Simulation summary

Compound  Case  Functional  Remark  E<sub>B</sub>(Ti 2p3/2) (E<sub>F</sub> = 0, calibrated to one experimental line) [eV]
bare TiSi<sub>2</sub> (001) substrate (C54 phase)  surface Ti atom (bonded to 7 Si, and to F and 2 C of the adsorbate; 0.2 Å above the adsorbate-free surface's top heavy atom) beside reacted hexafluorobutadiene (split into C4F3 (on Si and Ti) and 3 × F (on Ti)), 0.64 nm⁻² coverage  PBEsol ΔSCF on r²SCAN+rVV10 geometries  its lab check passed, but had no case like this; the thin slab distorts; the surface is metastable, as it has a lower form; its calibration, in a metal, may not carry over; other products may be lower  454.47
clean TiN(100) surface  surface Ti atom (bonded to 5 N, and to Si of the adsorbate; level with the adsorbate-free surface's top heavy atom) beside the adsorbed product of the step SiMe2(NMe2)2 → SiMe2(NMe2)* + NMe2*, 0.86 nm⁻² coverage  r²SCAN ΔSCF on r²SCAN+rVV10 geometries  its lab check passed, but had no case like this; its calibration, in a metal, may not carry over; the product may have lower forms  454.78